{"formula": "cubic CrSc3N", "sg": "Pm-3m, #221", "xc": "MS2", "remark": "not the ground state", "net moment [μB per atom]": 1.09}
{"formula": "monoclinic IrNi3Co4", "sg": "P2/m, #10", "xc": "SevenNet-l3i5 (machine-learned potential)", "lowest optical phonon at the zone centre (negative if imaginary) [cm⁻¹]": 58.39}
{"formula": "Ca2HgSn", "sg": "Fm-3m", "xc": "PBE0", "remark": "doubtful: the pseudopotential, basis or grid may have caused an error", "calculated band gap [eV]": 0.00}
{"formula": "rhombohedral HfLa2SrO6", "sg": "R-3, #148", "xc": "RS-DDH", "calculated band gap [eV]": 6.08}
{"formula": "LaMnPtGe2", "sg": "I-4m2", "case": "-1% biaxial strain in the (001) plane", "xc": "PBEsol", "density of states within about 0.4 eV of the Fermi level [states/eV per atom]": 0.673, "largest spin moment on one atom [μB]": 3.240, "energy relative to the unstrained cell [meV/atom]": 2.068, "mean in-plane stress, positive in tension [GPa]": -1.667}
{"formula": "tetragonal CuHfZr", "sg": "P4/nmm, #129", "xc": "EV93", "density of states within about 0.2 eV of the Fermi level [states/eV per atom]": 0.574}
{"formula": "monoclinic Ag2ScSbS4", "sg": "P2/m, #10", "xc": "PBEsol", "extinction coefficient at 193 nm": 1.872}
{"formula": "W2MoCo3", "sg": "Pmm2", "case": "+2.4% biaxial strain in the (010) plane, other dimensions held", "xc": "PBEsol", "density of states within about 0.2 eV of the Fermi level [states/eV per atom]": 1.201, "energy relative to the unstrained cell [meV/atom]": 26.78, "mean in-plane stress, positive in tension [GPa]": 13.12}
{"formula": "Ti2FeIr2PdZnGa", "sg": "I212121", "case": "+1.2% uniaxial strain along [100]", "xc": "HSE06", "density of states within about 0.4 eV of the Fermi level [states/eV per atom]": 0.334, "spin polarisation near the Fermi level [%]": 9.16, "largest spin moment on one atom [μB]": 2.666}
{"formula": "monoclinic Be3MgGe4P8", "sg": "C2, #5", "xc": "r2SCAN", "volume [Å³ per atom]": 18.6}
{"formula": "orthorhombic PtPd3CoCu5", "sg": "Pmm2, #25", "xc": "EAM (force field)", "volume [Å³ per atom]": 12.9}
{"formula": "hexagonal SrKSiO3F", "sg": "P-6m2, #187", "xc": "LDA", "calculated smallest direct gap [eV]": 2.875}
{"formula": "monoclinic Ni7Ti2", "sg": "C2/m, #12", "xc": "PBEsol", "reflectance at 589 nm [%]": 63.80, "refractive index at 589 nm": 3.476, "extinction coefficient at 589 nm": 4.287, "refractive index at 193 nm": 0.789, "extinction coefficient at 193 nm": 1.914}
{"formula": "Ti2NbSb", "sg": "Ama2", "xc": "v2-sregTM", "density of states within about 0.2 eV of the Fermi level [states/eV per atom]": 1.395}
{"formula": "cubic Na2O", "sg": "Fd-3m, #227", "case": "-2% (111) biaxial strain", "xc": "HSE06", "calculated band gap [eV]": 2.29}
{"formula": "RuIrCo6", "sg": "Pmm2", "xc": "r2SCAN", "calculated band gap [eV]": 0.00}